Pt2SSeTe2 (space group P3m1), sheet, 2 layers by DFT-PBEsol (remark: doubtful) → work function 5.00 eV